DFT results

Task: estimate the PBEsol result for the (010) surface of K2W2O7 (space group P21/c) (20.6 Å film).
Answer: γ_surf 0.18 J/m2

Q: What does HISS give for TaWN2(110) surface (space group Cmc21) (12.2 Å film) (remark: doubtful: it includes the strain energy of another functional's geometry)?
A: The γ_surf is 2.35 J/m2.

Q: What does r2SCAN give for Ti2Fe3Pt4(001) surface (space group C2/m) (23.0 Å film) (remark: doubtful)?
A: The γ_surf is 2.27 J/m2.

Q: What does r2SCAN+D3(BJ) give for BaPdGe(001) surface (space group P213) (6.7 Å film)?
A: The γ_surf is 1.05 J/m2.

Task: estimate the HSE06 result for AgCuGeSe3(010) surface (space group Cc) (18.1 Å film) (remark: doubtful: it includes the strain energy of another functional's geometry).
Answer: γ_surf 0.28 J/m2

Q: What does PBEsol give for Ba3SnN(11-20) surface (space group P63/mmc) (7.6 Å film)?
A: The γ_surf is 0.47 J/m2.

Q: What does HISS give for ZrTi5C6(010) surface (space group C2/m) (13.9 Å film) (remark: doubtful: it includes the strain energy of another functional's geometry)?
A: The γ_surf is 4.23 J/m2.

Task: estimate the r2SCAN result for the (100) surface of Ag3PSe4 (space group Pmn21) (15.7 Å film).
Answer: γ_surf 0.27 J/m2

Q: What does PET-MAD-S 1.6 (machine-learned potential) give for the (001) surface of low-temperature orthorhombic NaCN (space group Pmmn) (9.7 Å film)?
A: The γ_surf is 0.51 J/m2.

Q: What does LDA give for Sr2AuN(11-20) surface (space group R-3m) (7.6 Å film) (remark: doubtful: it includes the strain energy of another functional's geometry)?
A: The γ_surf is 0.81 J/m2.

Q: What does r2SCAN give for Zr4CoGa(101) surface (space group P4/mcc) (4.1 Å film)?
A: The γ_surf is 1.76 J/m2.

Q: What does TM give for Sc3SiSe2(010) surface (space group C2/c) (5.7 Å film) (remark: doubtful: it includes the strain energy of another functional's geometry)?
A: The γ_surf is 1.70 J/m2.

Task: estimate the PBEsol result for ErFe2Si2(100) surface (space group I4/mmm) (5.8 Å film).
Answer: γ_surf 2.41 J/m2

Task: estimate the N12 result for Rb2NaRhF6(110) surface (space group Fm-3m) (9.0 Å film) (remark: doubtful: it includes the strain energy of another functional's geometry).
Answer: γ_surf 0.40 J/m2

Q: What does PBEsol give for the (11-20) surface of TaMoSi2C4 (space group P3m1) (7.8 Å film)?
A: The γ_surf is 2.27 J/m2.

Task: estimate the EAM (force field) result for TiTaMoCo(110) surface (space group F-43m) (6.5 Å film).
Answer: γ_surf 1.82 J/m2

Task: estimate the HSE06 result for VW2GeSi5(010) surface (space group Fmm2) (6.8 Å film) (remark: doubtful: it includes the strain energy of another functional's geometry).
Answer: γ_surf 2.63 J/m2

Q: What does LDA give for KAg2VO4(100) surface (space group I-42m) (11.6 Å film) (remark: doubtful: it includes the strain energy of another functional's geometry)?
A: The γ_surf is 0.50 J/m2.

Task: estimate the HSE06 result for Sc3AuIn2(110) surface (space group P4/mmm) (9.4 Å film) (remark: doubtful: it includes the strain energy of another functional's geometry).
Answer: γ_surf 1.09 J/m2

Q: What does r2SCAN give for Au3InAl(100) surface (space group P21/m) (10.8 Å film) (remark: doubtful: the cells may differ in a second way, such as a distortion that only some of them made, so their differences needn't come from the stated change)?
A: The γ_surf is 0.63 J/m2.

Task: estimate the r2SCAN+D3(BJ) result for CsAgS3(100) surface (space group C2/c) (11.2 Å film).
Answer: γ_surf 0.60 J/m2

Task: estimate the PBEsol result for ZrCuGe(001) surface (space group Pnma) (3.7 Å film).
Answer: γ_surf 2.03 J/m2

Q: What does LDA give for NaCa3Bi2H(100) surface (space group Immm) (4.6 Å film) (remark: doubtful: it includes the strain energy of another functional's geometry)?
A: The γ_surf is 0.72 J/m2.

Task: estimate the HSE06 result for Sc5S2(001) surface (space group C2/c) (12.4 Å film) (remark: doubtful: it includes the strain energy of another functional's geometry).
Answer: γ_surf 1.30 J/m2